| Crystal | Symmetry | System | Functional | Remark | Result |
|---|---|---|---|---|---|
| rutile GeO2 | P42/mnm, no. 136 | Mn_Ge defect, total magnetic moment 3 μB for q = 0 and 4 μB for q = -1 | HSE06 hybrid DFT | a lower electronic state was found; such barriers missed their lab check, and real ones can be far lower | classical electron capture barrier at charge 0 from the configuration coordinate diagram 0.00 eV; ΔEb for e⁻ capture (Marcus), initial charge state 0 0.01 eV; Eb,p (classical, CC diagram, q = -1 before capture) 0.47 eV; nonradiative hole capture barrier in the Marcus approximation, charge state -1 before capture 0.37 eV |
| sphalerite-type CdTe | - | As_Te defect, total magnetic moment 1 μB for q = 0 and 0 μB for q = -1 | DD-r2SCAN | one charge is never the lowest (negative U); from an extrapolated curve; such barriers missed their lab check, and real ones can be far lower | classical electron capture barrier at charge 0 from the configuration coordinate diagram 0.83 eV; Eb,p (classical, CC diagram, q = -1 before capture) 0.04 eV; nonradiative hole capture barrier in the Marcus approximation, charge state -1 before capture 0.01 eV |
| wurtzite AlN | P63mc, no. 186 | Ta_Al defect, total magnetic moment 2 μB for q = 0 and 3 μB for q = -1 | HSE06 hybrid DFT | the carrier changes its orbital on the way; such barriers missed their lab check, and real ones can be far lower | classical electron capture barrier at charge 0 from the configuration coordinate diagram 0.08 eV; ΔEb for e⁻ capture (Marcus), initial charge state 0 0.09 eV |
| diamond cubic Si | Fd-3m, no. 227 | Si_i-Zn_Si complex, total magnetic moment 0 μB for q = +2 and 1 μB for q = +1 | DD-r2SCAN | it has rearranged away from the named sites; such barriers missed their lab check, and real ones can be far lower | Eb,p (classical, CC diagram, q = +1 before capture) 1.21 eV; nonradiative hole capture barrier in the Marcus approximation, charge state +1 before capture 1.36 eV |
| rutile O2Ti | - | Ni_Ti defect, total magnetic moment 1 μB for q = +1 and 0 μB for q = 0 | DD-r2SCAN | one charge is never the lowest (negative U); the spin is unsure; the same atoms are lower as another defect; depends on the cell's size; the host also self-traps holes; from an extrapolated curve; such barriers missed their lab check, and real ones can be far lower | Eb,p (classical, CC diagram, q = 0 before capture) 0.10 eV; nonradiative hole capture barrier in the Marcus approximation, charge state 0 before capture 0.09 eV |
| fluorite CaF2 | - | V_Ca defect, total magnetic moment 1 μB for q = -1 and 0 μB for q = -2 | HSE06 hybrid DFT | one vibration describes it poorly; from an extrapolated curve; such barriers missed their lab check, and real ones can be far lower | Eb,p (classical, CC diagram, q = -2 before capture) 0.08 eV |
| bixbyite O3Y2 | - | vanadium replacing Y, Y site with 6 O ligands, mean bond length 2.28 Å, net spin moment 1 μB when the charge is +1 and 2 μB when it is 0 | DD-r2SCAN | a real capture probably passes through an excited state; the carrier changes its orbital on the way; from an extrapolated curve; such barriers missed their lab check, and real ones can be far lower | classical electron capture barrier at charge +1 from the configuration coordinate diagram 1.29 eV |
| sapphire (Al2O3) | - | Co_Al defect, total magnetic moment 1 μB for q = +1 and 0 μB for q = 0 | HISS | such barriers missed their lab check, and real ones can be far lower | Eb,p (classical, CC diagram, q = 0 before capture) 0.04 eV; nonradiative hole capture barrier in the Marcus approximation, charge state 0 before capture 0.03 eV |